r²SCAN+rVV10 run on clean Mo(110), Cl atom (bonded to Ta, and to 2 Mo of the surface; one of 2 alike) of intact adsorbed TaCl5, adsorption density 0.89 nm⁻² (remark: at best metastable, as a reacted form is lower) finished: chlorine–tantalum bond length = 2.53 Å, distance from Cl to the nearest surface Mo atom = 2.56 Å, longest Cl–Mo bond length to the surface = 2.75 Å, vertical distance above the highest heavy atom of the adsorbate-free surface = 2.3 Å
r²SCAN+rVV10 run on adsorbate-free cubic-phase TaN(100) with structural distortion, Cl atom (bonded to Ta of the surface) of reacted ClF3 (split into Cl (on Ta) and 3 × F (on Ta)), adsorption density 0.65 nm⁻² (remark: the thin slab distorts; the surface is metastable, as it has a lower form; other products may be lower) finished: Cl–Ta bond length to the surface = 2.38 Å, vertical distance above the highest heavy atom of the adsorbate-free surface = 1.8 Å
r²SCAN+rVV10 run on clean C54-TiSi2(001) slab, Cl atom (in Cl4Ta; bonded to Ta) of reacted TaCl5 (split into Cl4Ta (on Si and Ti) and Cl (on Ti)), adsorption density 0.64 nm⁻² (remark: the thin slab distorts; the surface is metastable, as it has a lower form; other products may be lower) finished: chlorine–tantalum bond length = 2.49 Å, vertical distance above the highest heavy atom of the adsorbate-free surface = 2.5 Å